First-principles data

HISS+SOC run on Cd3Hg3Zn2Se8 [Cmm2, no. 35] finished: calculated largest spacing between adjacent energy levels near the Fermi level = 1.180 eV, calculated highest occupied to lowest unoccupied eigenvalue gap = 1.180 eV
DFT (PBEsol) run on Ba2InO3Cl (100) [P4/nmm, no. 129], t_film = 10.5 Å finished: CBM depth below vacuum = 2.9 eV
HSEsol run on Ca2IrPd3Ga4 [P-4m2, no. 115], neutral iridium on the palladium site (Ir_Pd) (4-fold site), calculated in a cell of 30 atoms finished: DOS within ~0.4 eV of E_F = 0.319 states/eV per atom
HSE06 hybrid DFT run on TiCu3 [P63/mmc, no. 194] finished: DOS within ~0.2 eV of E_F = 0.658 states/eV per atom
r²SCAN+SOC run on IrPt3 [Pm-3m, no. 221], neutral iridium on the platinum site (Ir_Pt), 32-site supercell, μ_Ir at the Ir-rich limit finished: formation enthalpy = 0.2 eV
r2SCAN meta-GGA run on Mo2VO6 [P42/mnm], neutral O vacancy (site 1 of 2), 36-atom cell, from the pure elements finished: formation enthalpy = 5.1 eV
DFT (PBEsol) run on RuCuPt3Al2 [I4mm, no. 107] finished: average volume per atom = 14 Å³/atom
DFT (PBEsol) run on OsTe2, (010) film, about 13 Å thick, with Se for the outermost Te finished: ionization energy = 4.9 eV
DFT (PBEsol) run on Mn2TiS4 (010) [C2/m, no. 12], t_film = 6.6 Å finished: net spin moment = 1.0 Bohr magnetons per atom
DFT (PBEsol) run on Ce3YAg8In4 [Pm-3m, no. 221] finished: net spin moment = 0.1 Bohr magnetons per atom
r²SCAN+rVV10 run on LiReO3 (11-20) [R3c, no. 161], t_film = 7.6 Å (remark: doubtful: it includes the strain energy of another functional's geometry) finished: specific surface energy = 1.5 J m-2
r²SCAN+rVV10 run on NiAu2 [I4/mmm, no. 139], platinum at the gold position (Pt_Au), 1 of 18 replaced (remark: doubtful) finished: spin polarisation in the vicinity of the Fermi level = -26.47 %, total magnetic moment per cell = 3.131 μB
r2SCAN meta-GGA run on MAX-phase Ti2GaC, scandium at the titanium position (Sc_Ti), 1 of 16 replaced finished: a = 3.083 Å, c = 13.40 Å, mean dopant-site bond length (CN = 3) = 2.247 Å, per-atom volume change ΔV/V_0 = 1.287 %
optB86b-vdW run on MnPdNi6 [P-6m2, no. 187] (remark: doubtful: it includes the strain energy of another functional's geometry) finished: ΔE_f = 0.0 eV/atom
HSE06 hybrid DFT run on NbRhNi [Amm2, no. 38] (remark: doubtful: it includes the strain energy of another functional's geometry) finished: ΔE_f = -0.4 eV/atom
revTPSS run on Cr23C6 [Fm-3m, no. 225] (remark: doubtful: it includes the strain energy of another functional's geometry) finished: ΔE_f = -0.1 eV/atom; vs lab value: formation enthalpy = -87.2 kcal/mol (298 K)
r²SCAN+SOC run on PdPt2NiGe2 [P3m1, no. 156], gold at the platinum position (Au_Pt) (next to 4 Ge, 3 Pd and 3 Pt), 1 of 12 replaced finished: substitutional energy = 0.9 eV
HSE06+D3(BJ) run on ZrSn4S2Se8 [Cm, no. 8], nanosheet, 1L finished: calculated minimum vertical band gap = 1.456 eV
v2-sregTM run on Y2RuNi (110) [P4/mmm, no. 123], t_film = 11.9 Å finished: work function Φ = 3.6 eV
r2SCAN meta-GGA run on La3Al4GaSnO14 [C2] finished: alloy formation enthalpy from the P321 parent compounds La3Ga5SnO14 and La3Al5SnO14 = -0.814 meV per atom
DD-RSH-CAM run on CdHgZn2S4 [Pm, no. 6], copper at the cadmium position (Cu_Cd), 1 of 4 replaced (remark: doubtful) finished: calculated largest spacing between adjacent energy levels near the Fermi level = 2.396 eV
mBEEF run on PtPd2Al [I4/mcm], (101) surface, 4.4 Å film finished: work function Φ = 5.2 eV
DFT-LDA run on Mo2WVSe5Te3 [Pm, no. 6] (remark: doubtful: it includes the strain energy of another functional's geometry) finished: ΔE_f = -0.5 eV/atom
DFT (PBEsol) run on ordered MgTe0.5S0.5 [Cmmm, no. 65] finished: bulk modulus B = 40 GPa